Computed values

Crystal, Case, Theory, Remark, Shortest bond length Ta-N [Å], Longest bond length Ta-N [Å], Bond length Ta-O (to the adsorbate) [Å]
"clean, distorted cubic TaN(100) surface", "surface Ta atom (bonded to 5 N, and to O of the adsorbate; level with the adsorbate-free surface's top heavy atom; one of 2 alike) beside reacted O2 (split into 2 × O (on Ta)), adsorbed at an areal density of 0.65/nm²", r2SCAN+rVV10, "the thin slab distorts; the surface is metastable, as it has a lower form; other products may be lower", 2.21, 2.71, 1.72